Computed values

NaZnZr₂F₁₁ (space group C2/m, monoclinic), holes | HSE06 + SOC | thermopower at 600 K for a doping level of 1e+18 cm⁻³ 770 μV/K | thermopower at 600 K for a doping level of 1e+19 cm⁻³ 571 μV/K | thermopower at 600 K for a doping level of 1e+20 cm⁻³ 373 μV/K | thermopower at 600 K for a doping level of 1e+21 cm⁻³ 174 μV/K